First-principles data

compound; space group; theory; remark; net magnetic moment μ [μ_B/atom]
GaF3; R-3c; r2SCAN; -; 0.00
rubidium tetrathioarsenate; Pnma; r2SCAN; -; 0.00
germanium selenide; Cmcm; optB86b-vdW; -; 0.00
Ta-Re compound Ta5Re3; P4/mmm; r2SCAN+rVV10; -; 0.00
Zr3W(P2O7)4; P1; r2SCAN; the magnetic order is undecided; 0.05
rhodium uranium oxide Rh2UO6; P4_2/mnm; r2SCAN; -; 0.00
calcium tungstate; P2/c; r2SCAN+U; -; 0.00
radium tin oxide RaSn3O4; P-62c; r2SCAN; -; 0.00
Li-Pd-Sn compound LiPdSn2; R3m; r2SCAN; -; 0.00
Cu2HgSiTeS3; Cm; HSE06; -; 0.00
GeSi2As3; C2/m; r2SCAN+D4; -; 0.00
Ba7SrW8O32; I-4; B3LYP; -; 0.00